{"compound": "tetragonal TiZn₂Ge", "space_group": "P4/mmm, No. 123", "system": "at the lattice parameters of HfZn₂Ge", "method": "r2SCAN meta-GGA", "density of states within about 0.2 eV of the Fermi level [states/eV per atom]": 0.359, "mean Fermi velocity [10⁵ m/s]": 5.858, "Drude plasma energy (mean over directions) [eV]": 5.067, "Drude plasma energy (in the basal plane) [eV]": 5.224, "Drude plasma energy (along c) [eV]": 4.738, "resistivity times mean free path, ρλ (mean over directions) [10⁻¹⁶ Ω m²]": 14.48}
{"compound": "tetragonal LaPtGe₃", "space_group": "I4mm, No. 107", "system": "under uniaxial strain of +3% in the [001] direction", "method": "r2SCAN+SOC", "density of states within about 0.2 eV of the Fermi level [states/eV per atom]": 0.248, "energy relative to the unstrained cell [meV/atom]": 6.262, "uniaxial stress, positive in tension [GPa]": 3.315}
{"compound": "tetragonal CaGaN", "space_group": "P4/nmm, No. 129", "method": "DFT (PBEsol)", "density of states within about 0.2 eV of the Fermi level [states/eV per atom]": 0.146, "Drude plasma energy (mean over directions) [eV]": 4.167, "Drude plasma energy (in the basal plane) [eV]": 4.864, "Drude plasma energy (along c) [eV]": 2.186, "resistivity times mean free path, ρλ (mean over directions) [10⁻¹⁶ Ω m²]": 24.62, "resistivity times mean free path, ρλ (in the basal plane) [10⁻¹⁶ Ω m²]": 18.56}
{"compound": "rhombohedral Cd₄MgSe₅", "space_group": "R3̄m, No. 166", "method": "DFT (PBEsol)", "density of states within about 0.2 eV of the Fermi level [states/eV per atom]": 0.203, "shear modulus (Hill average) [GPa]": 33.44, "Young's modulus (Hill average) [GPa]": 86.52, "elastic constant C11 [GPa]": 113.1, "elastic constant C12 [GPa]": 46.34, "elastic constant C13 [GPa]": 50.13}
{"compound": "orthorhombic Y₂Fe₄Si₃Ge", "space_group": "Amm2, No. 38", "system": "-2.4% (001) biaxial strain", "method": "HSE06 hybrid DFT", "density of states within about 0.2 eV of the Fermi level [states/eV per atom]": 0.417, "energy relative to the unstrained cell [meV/atom]": 19.23, "mean in-plane stress, positive in tension [GPa]": -8.660}
{"compound": "NiAs-type CoS", "method": "HSE06 hybrid DFT", "density of states within about 0.2 eV of the Fermi level [states/eV per atom]": 0.320, "mean Fermi velocity [10⁵ m/s]": 5.064}
{"compound": "trigonal B₄N₂PAs", "space_group": "P3m1, No. 156", "method": "DFT (PBEsol)", "density of states within about 0.2 eV of the Fermi level [states/eV per atom]": 0.087}
{"compound": "B4AlSb3As2", "space_group": "Imm2", "method": "DFT (PBEsol)", "density of states within about 0.2 eV of the Fermi level [states/eV per atom]": 0.087}
{"compound": "cubic Au₇Si", "space_group": "Fm3̄m, No. 225", "method": "r2SCAN meta-GGA", "density of states within about 0.2 eV of the Fermi level [states/eV per atom]": 0.264}
{"compound": "trigonal Mo₂Ru₃Ni", "space_group": "P3m1, No. 156", "system": "+2.25% shear deformation between [112̄0] and [11̄00]", "method": "r2SCAN+rVV10", "density of states within about 0.2 eV of the Fermi level [states/eV per atom]": 1.002, "energy relative to the unstrained cell [meV/atom]": 1.874, "shear stress [GPa]": 2.021}
{"compound": "hexagonal WAs₂", "space_group": "P6₄22, No. 181", "method": "HISS", "density of states within about 0.2 eV of the Fermi level [states/eV per atom]": 0.360}
{"compound": "hexagonal Sc₄C₂SSe", "space_group": "P6̄m2, No. 187", "method": "r2SCAN meta-GGA", "density of states within about 0.2 eV of the Fermi level [states/eV per atom]": 0.051}